- AlNO4 (space group I-4), (100) surface, 9.2 Å film: GGA-PBE E_surf -0.72 J m⁻²
- wurtzite ZnS (space group P63mc), (10-10) surface, 6.6 Å film: GGA-PBEsol E_surf 0.46 J m⁻²
- S1 Se1 Te2 Zn4(11-20) slab (space group P3m1, trigonal), 6.1-Å-thick slab: GGA-PBEsol E_surf 0.30 J m⁻²
- C1 N2 Nb1 Ta2(010) slab (space group Amm2, orthorhombic), 4.6-Å-thick slab: DFT-LDA (remark: doubtful: it includes the strain energy of another functional's geometry) E_surf 3.83 J m⁻²
- tetragonal LaOCl(100) slab, 6.2-Å-thick slab: PBE+D3(BJ) (remark: doubtful: it includes the strain energy of another functional's geometry) E_surf 0.93 J m⁻²
- Ge1 Li2 O3(110) slab (space group Cmc21, orthorhombic), 14.3-Å-thick slab: rigid-ion Morse (force field) E_surf 0.87 J m⁻²
- CdZn4Se5 (space group I-4m2), (100) surface, 8.0 Å film: PBEsol+D3(BJ) (remark: doubtful: it includes the strain energy of another functional's geometry) E_surf 0.65 J m⁻²
- Ba1 Ge1 O3(001) slab (space group P212121, orthorhombic), 12.8-Å-thick slab: GGA-PBEsol E_surf 0.38 J m⁻²
- Pb3 Sn1(0001) slab (space group P63/mmc, hexagonal), 14.1-Å-thick slab: GGA-PBE (remark: doubtful: it includes the strain energy of another functional's geometry) E_surf 0.31 J m⁻²
- Ag1 Au3 In1(11-20) slab (space group P3m1, trigonal), 4.6-Å-thick slab: GGA-PBE E_surf 0.64 J m⁻²
- Te(0001) slab (space group P3121, trigonal), 6.0-Å-thick slab: PET-OMat-S+D3(BJ) (machine-learned potential) E_surf 0.34 J m⁻²
- Ge1 Pd2 Si1(100) slab (space group Pmn21, orthorhombic), 6.9-Å-thick slab: GGA-PBE E_surf 1.14 J m⁻²
- Al1 Ga1 N2(11-20) slab (space group P3m1, trigonal), 6.3-Å-thick slab: PBE+D3(BJ) (remark: doubtful: it includes the strain energy of another functional's geometry) E_surf 2.40 J m⁻²
- Y2Sc3AlN6 (space group C2/m), (010) surface, 4.9 Å film: rVV10 (remark: doubtful: it includes the strain energy of another functional's geometry) E_surf 2.73 J m⁻²
- Co1 Fe1(010) slab (space group Cmmm, orthorhombic), 6.1-Å-thick slab: PET-OMat-S (machine-learned potential) E_surf 2.32 J m⁻²
- Ag2 Br1 Cl3 Li2(11-20) slab (space group R3m, rhombohedral), 7.6-Å-thick slab: revPBE+D3(BJ) (remark: doubtful: it includes the strain energy of another functional's geometry) E_surf 0.66 J m⁻²
- Ge1 Si1 Ti1(010) slab (space group Fdd2, orthorhombic), 4.3-Å-thick slab: PET-OMat-S (machine-learned potential) E_surf 1.39 J m⁻²
- Hg3O2Cl2 (space group P21/c), (001) surface, 6.4 Å film: GGA-PBE (remark: doubtful: the cells may differ in a second way, such as a distortion that only some of them made, so their differences needn't come from the stated change) E_surf 0.01 J m⁻²
- Li2 O6 Sb1 Ta1(11-20) slab (space group R-3, rhombohedral), 5.2-Å-thick slab: GGA-PBE E_surf 0.91 J m⁻²
- MnTiSb2 (space group P-3m1), (11-20) surface, 8.0 Å film: MACE-MPA-0 (machine-learned potential) E_surf 0.98 J m⁻²
- Bi1 Ga1 Ru2(001) slab (space group P21, monoclinic), 5.1-Å-thick slab: PET-OMat-S (machine-learned potential) (remark: doubtful) E_surf 0.46 J m⁻²
- In2 P2 Sr1(11-20) slab (space group P63/mmc, hexagonal), 6.1-Å-thick slab: PET-OMAD-S+D3(BJ) (machine-learned potential) E_surf 1.13 J m⁻²
- La2 S1 Se2(11-20) slab (space group P-6m2, hexagonal), 4.6-Å-thick slab: GGA-PBE E_surf 0.43 J m⁻²
- LaPd2Sb2 (space group P4/nmm), (100) surface, 9.3 Å film: GGA-PBE (remark: doubtful: it includes the strain energy of another functional's geometry) E_surf 0.64 J m⁻²